Simulation summary

Calculations on rutile TiO2 with 2 Ti replaced by Al and 1 oxygen vacancy in a supercell of 16 formula units (lowest arrangement found, (101) film strained 50% of the way to the lattice of MoO2, space group P1) with r2SCAN+rVV10 (remark: not checked against measurements; the rutile cell can't hold a distortion that may lower it; for one orientation of the dopants) yield a calculated band gap of 2.42 eV. Calculations on an isolated neutral Ca–As atom pair (sign convention: + for a positive As end, state: lowest found) with scalar-relativistic r2SCAN yield a dipole moment with the atoms 1.1 Å apart of -4.30 D, a dipole moment with the atoms 1.2 Å apart of -0.69 D, a dipole moment with the atoms 1.3 Å apart of -0.89 D, a dipole moment with the atoms 1.4 Å apart of -0.74 D, a dipole moment with the atoms 1.5 Å apart of -0.33 D and a dipole moment with the atoms 1.6 Å apart of -1.85 D. With r2SCAN+rVV10, we obtain for a lone copper (Cu) atom on free-standing pristine graphene, lattice stretched 6% in both in-plane directions (remark: not checked against measurements) an energy barrier for passing through the monolayer from the landing site of 4.32 eV. With HSE06-D3(BJ)//r2SCAN+rVV10, we obtain for the reaction Ru(EtCp)* + H2 → RuH* + EtCpH on methylated amorphous SiO2 (a model of SiOCH), with 2.8 Si-CH3 and 1.4 OH per nm², carrying the product of O-H* + Ru(EtCp)(dmpd) → O-Ru(EtCp)* + Hdmpd (A = 1.45 nm² per cell) (remark: not checked against measurements; from a constrained structure, not a true saddle; one patch of a glass that a learned potential made; the precursor's own reaction is doubtful; the slab may have a lower form) an activation barrier relative to the adsorbed state of 0.89 eV and an apparent barrier (transition state vs. separated reactants) of 0.36 eV. Calculations on the undissociated screw dislocation in AlAs [F-43m] (Burgers vector 1/2⟨110⟩, line along ⟨110⟩, core structure: glide set, reconstructed with a double period, dipole array with cores 20 Å apart) with HSE06 on r2SCAN geometries (remark: not checked against measurements) yield a dislocation energy per unit length, including core and elastic contributions of 0.826 eV/Å. With LC-ωPBE-D3(BJ)/SMD//B3LYP-D4, we obtain for the aqueous reaction H2O2 + Zr(OH)3(OZrF3) → ZrF3(OOH) + Zr(OH)4 (undissociated molecules at 1 mol/L in pure water, no explicit solvent) (remark: checked against only a few measurements) a ΔG of reaction (25 °C) of 12.9 kJ mol⁻¹. Calculations on the reaction O-SnMe(NMe2)2* + H2O → O-SnMe(NMe2)(OH)* + HNMe2 (co-reactant's ligand exchange; following O-H* + SnMe(NMe2)3 → O-SnMe(NMe2)2* + HNMe2; the grafted Sn is bonded to two O of the surface) on amorphous InGaZnO4 with 6.9 OH/nm² (A = 1.16 nm² per surface cell) with transition-state theory on HSE06-D3(BJ)//r2SCAN+rVV10 (remark: r2SCAN+rVV10 missed its lab check on barriers; a higher saddle may lie on the way; one patch of a glass that a learned potential made) yield a log10 of the gas-surface reaction rate in s⁻¹ per free site at a reactant gas pressure of 1 Torr and 200 °C of 3.7, a log10 of the gas-surface reaction rate in s⁻¹ per free site at a reactant gas pressure of 1 Torr and 300 °C of 3.3, a log10 of the gas-surface reaction rate in s⁻¹ per free site at a reactant gas pressure of 1 Torr and 400 °C of 3.1, a log10 of the rate coefficient in s⁻¹ for crossing the barrier out of the adsorbed state at 100 °C of 3.5, a log10 of the rate coefficient in s⁻¹ for crossing the barrier out of the adsorbed state at 200 °C of 5.3 and a log10 of the rate coefficient in s⁻¹ for crossing the barrier out of the adsorbed state at 300 °C of 6.4. With ωB97M-V//ωB97X-D3(BJ), we obtain for gaseous SnMe3(SiMe3) (name: trimethyl(trimethylsilyl)tin) a positive-ion energy change on relaxing from the neutral's geometry of -0.82 eV. Calculations on the reaction [C6H5N]H* + Ru(EtCp)2 → [C6H5N]Ru(EtCp)* + EtCpH (Ru(EtCp)2 = bis(ethylcyclopentadienyl)ruthenium) at a full inhibitor layer of aniline (bound by aniline → C6H6N* + ½ H2; 2.0 per nm²), less one molecule per cell, on clean cobalt (0001) surface (10 Pa gas pressure, 1.47 nm² cell) with transition-state theory on optB88-vdW//r2SCAN+rVV10 (remark: not checked against measurements; with estimated vibrations) yield a lg(r_net / s⁻¹) per site, competing pathways excluded, T = 150 °C of -12.9, a lg(r_net / s⁻¹) per site, competing pathways excluded, T = 250 °C of -10.7 and a lg(r_net / s⁻¹) per site, competing pathways excluded, T = 350 °C of -9.1. Calculations on a Zn atom (bonded to 4 O; 3.66 Å from the defect) at an O vacancy (charge 0; the missing O was bonded to 1 Ga and 2 Zn; nearest metals Zn at 1.5 Å, Ga at 1.6 Å, Zn at 1.8 Å, Zn at 3.4 Å and In at 3.6 Å) in amorphous oxide with a metal composition of In:Ga:Zn = 1:1:4 with r²SCAN (remark: such values missed their lab check; a learned potential made the glass) yield a zinc-67 quadrupolar coupling C_Q of -12.2 MHz and a quadrupole asymmetry parameter η of 0.17. Calculations on an N atom (bonded to N, and to Ir of the surface) of intact adsorbed N2 on adsorbate-free Ir(111) (coverage 0.98 × 10¹⁴ cm⁻²) with RPBE ΔSCF on r2SCAN+rVV10 geometries yield a N 1s BE (vs. E_F, one-point calibration to experiment) of 400.45 eV. With scalar-relativistic r2SCAN, we obtain for an isolated pair of neutral Kr and Rb atoms (lowest electronic state found, relative to the separate atoms) (remark: not checked against measurements) an interaction energy ΔE_int at 0.7 Å of 675.3 eV, an interaction energy ΔE_int at 0.8 Å of 424.0 eV, an interaction energy ΔE_int at 0.9 Å of 281.5 eV, an interaction energy ΔE_int at 1 Å of 192.3 eV, an interaction energy ΔE_int at 1.1 Å of 133.5 eV and an interaction energy ΔE_int at 1.2 Å of 94.49 eV.